Simulation summary

formula; system; method; remark; electronic reaction energy [eV]; reaction free energy with each gas at 1 bar (200 °C) [eV]; reaction free energy with each gas at 1 bar (300 °C) [eV]; reaction free energy with each gas at 1 bar (400 °C) [eV]
reaction MoH2Cp2(g) + 7 CH3OH(g) → Mo(s) + 7 CO(g) + 10 CH4(g); -; RPBE//rev-vdW-DF2; this method missed its lab check, putting depositions too far uphill; -3.10; -9.96; -11.22; -12.45
reaction Ru(tmm)(CO)3(g) + 1/4 chd(g) → Ru(s) + 2/3 C6H6(g) + CH3CCH(g) + 3/2 CO2(g); chd: 1,3-cyclohexadiene, tmm: trimethylenemethane; RPBE//rev-vdW-DF2; this method missed its lab check, putting depositions too far uphill; 0.04; -1.22; -1.47; -1.72